{"compound": "amorphous In-Ga oxide (In:Ga = 1:2)", "system": "O atom (bonded to 2 In and 1 Ga at 1.84 to 2.21 Å) (the lower in coupling of 2 such), defect-free, quenched sample 2", "method": "LAK on r²SCAN geometries", "remark": "such values missed their lab check; a learned potential made the glass", "NQCC C_Q for ¹⁷O [MHz]": 4.28}
{"compound": "solid C2H4Cl6Ge2 (SMILES [Cl][Ge]([Cl])([Cl])[CH2][CH2][Ge]([Cl])([Cl])[Cl])", "system": "molecular crystal, space group P21/c, 2 formula units per primitive cell, hypothetical packing copied from the Si analogue", "method": "r²SCAN-D4//rev-vdW-DF2", "remark": "the same calculation in rev-vdW-DF2 missed its lab check on differences between like compounds", "ΔE_sub (static, no vibrations) [kJ mol⁻¹]": 82.1, "heat of sublimation at 298 K [kJ mol⁻¹]": 77.6, "D4 dispersion contribution to the static sublimation energy [kJ mol⁻¹]": 52.6}
{"compound": "baddeleyite-type HfO2", "system": "Tc on Hf's site, net spin 1 μB at charge -4 and 0 μB at charge -5", "method": "HSE06 hybrid DFT", "remark": "one charge is never the lowest (negative U); such energies were too low in their lab check", "optical ionization energy (vertical) for electron detrapping from charge -5 [eV]": 1.48}
{"compound": "diamond cubic Si", "space_group": "Fd-3m", "system": "interstitial Ge, charge +1, spin 1/2, about C3v symmetry, nucleus: Si with 4 Si at 2.35 to 2.36 Å, 5.76 Å from the atom with the most spin, mean of 3 alike", "method": "HSE06 hybrid DFT", "remark": "this charge is never the stable one; probably depends on the cell's size", "net unpaired spin inside the atomic Voronoi polyhedron [electrons]": 0.004, "s-projected spin magnetization within the atom's PAW sphere [electrons]": 0.003}